Simulation summary

| crystal | symmetry | case | method | remark | result |
|---|---|---|---|---|---|
| TaW4Ge2Si8 | I4/mmm | Al substituting for Si (site 2 of 4), 12.5% Al | r²SCAN | - | cell length a 3.240 Å; cell parameter along the c axis 40.24 Å; average distance from the dopant site to its 10 nearest neighbors 2.676 Å; relative change in volume per atom 1.128 % |
| Co3Ni5Cu2 | P3m1 | - | PBEsol+SOC | - | density of states within about 0.4 eV of the Fermi energy 1.126 states/eV per atom; maximum spin magnetic moment on a single atom 1.716 μ_B; maximum magnitude of the site-projected orbital moment 0.074 μ_B |
| ZrMoO4 | Cmmm | - | MACE-MPA-0 (machine-learned potential) | - | lowest zone-centre optic mode frequency (negative when imaginary) -54.68 1/cm |
| IrAl2O6 | P42/mnm, tetragonal | neutral Al antisite on the Ir site, 36-atom host supercell, chemical potentials taken from the elemental phases | MACE-MPA-0 (machine-learned potential) | - | defect formation enthalpy ΔH_f -3.26 eV |
| Cs2K2CdP2 | R-3m, rhombohedral | - | PBEsol | - | bulk modulus 16 GPa |
| CaZn2AlSi | I-4m2 | (100) surface, 4.0 Å film | r²SCAN+rVV10 | - | work function Φ 4.40 eV |
| Y2SiS | I41/amd | - | HSE06 | - | density of states within about 0.4 eV of the Fermi energy 0.143 states/eV per atom |
| ScTiPd3Au4 | Cm, monoclinic | - | LDA | - | density of states within about 0.4 eV of the Fermi energy 0.481 states/eV per atom; enthalpy of mixing ΔH_mix from the C2/m end members Sc2Pd3Au4 and Ti2Pd3Au4 1.623 meV per atom |
| K2HgGeI6 | R3 | Cd substituting for Hg, 1 in 4 | PBEsol | - | substitution energy -0.86 eV |
| ScRh2Pt2In3 | Cm, monoclinic | - | PET-OMat-S (machine-learned potential) | - | average volume per atom 17.4 Å³/atom |
| K2VCl3F | Immm, orthorhombic | Se substitutional on Cl (next to 1 V), substituted fraction x = 1/15 | r²SCAN | not the ground state | substitution energy 1.87 eV |
| MgCd2Cl6 | C2/m, monoclinic | sheet, thickness 1 layer | r²SCAN+D3(BJ) | - | conduction-band effective mass 0.52 m_e |
| Sr3In4Ge2 | C2/m | (010) surface, 4.6 Å film | PBEsol | - | surface energy γ 0.77 J m-2 |
| B2 TiRu | Pm-3m | Er substituting for Ru, 1 in 16 | MACE-MPA-0 (machine-learned potential) | - | substitution energy 3.84 eV |
| ErTiSi | P4/nmm, tetragonal | (001) facet, film thickness 7.5 Å | r²SCAN | doubtful: the cell isn't fully relaxed | surface energy γ 0.70 J m-2 |
| Rb2K2AuBr2Cl | P2/m | - | rVV10 | doubtful: it includes the strain energy of another functional's geometry | E_f -1.60 eV atom⁻¹ |